{"formula": "rhombohedral Bi2Se3", "case": "argon interstitial", "xc": "HSE", "minimum Ar–Se interatomic distance in charge state 0 [Å]": 3.02}